crystal; space group; functional; remark; computed VBM–CBM gap [eV]
Ta₃DyS₆; P6₃22, No. 182; HSE06; 4f levels left out; 0.87
Sn₂CaSrO₆; Pmc2₁, No. 26; HSE06; -; 3.87
SnIn₂HgP₄; I4̄, No. 82; HSE06; -; 0.80
ordered ZnTe₀.₇₅Se₀.₂₅; P4̄3m, No. 215; HSE06; -; 2.09